Calculated properties

We ran r2SCAN on cubic PbBr2 (space group No. 225) and found that its bulk modulus is 36 GPa. We ran r2SCAN+DMFT on the frontier bands at 600 K on orthorhombic MoSbO4 (space group No. 33) (bands: r2scan, kelvin: 600) and found that its instantaneous local magnetic moment along one axis from DMFT on the frontier bands is 0.97 μ_B. We ran r2SCAN on Mn5FeGe2 (space group P-4m2) and found that its average volume per atom is 13.1 Å³/atom. We ran r2SCAN0 on Ca7La2SmLuO9 (space group Cmmm) (remark: 4f moments left out) and found that its maximum local moment m_max is 0.21 μ_B and its magnetisation μ0M is 0.07 T. We ran PBEsol on hexagonal Pd2Ge (space group No. 189) and found that its G is 44 GPa and its elastic modulus (E) is 121 GPa. We ran r2SCAN on monoclinic Ga5TiO4 (space group No. 14) and found that its theoretical density is 5.30 g cm⁻³, its energy relative to competing phases is 55 meV per atom, its cohesive energy Ec is 4.67 eV/atom and its total DOS at the Fermi energy is 0.11 per eV per atom. When monoclinic NaNbO3 (space group No. 15) is calculated with r2SCAN, the electronic dielectric permittivity εel (r2SCAN meta-GGA) is 3.30. We ran r2SCAN+U on rhombohedral FeMo3O6 (space group No. 146) and found that its total magnetic moment per atom is 0.00 Bohr magnetons per atom. We ran HSE06 on rhombohedral NaNbN2 (space group No. 166) and found that its theoretical bandgap is 1.97 eV. We ran HSE06 under pressure (with r2SCAN's cells and pressures) on tetragonal Tl4SiO4 (space group No. 88) and found that its HSE06 volume deformation potential of the minimum direct band gap is 6.55 eV. When orthorhombic CrVO4 (space group Cmcm) is calculated with r2SCAN+U, the theoretical density is 4.01 g cm⁻³ and the energy relative to competing phases is -6 meV per atom. When triclinic MgSiO3 (space group No. 2) is calculated with r2SCAN, the theoretical density is 3.32 g cm⁻³, the energy relative to competing phases is 20 meV per atom and the cohesive energy Ec is 6.03 eV/atom. Measurements on MgSiO3 (phase not stated) find a density of 3.19 g/cm³ (monoclinic).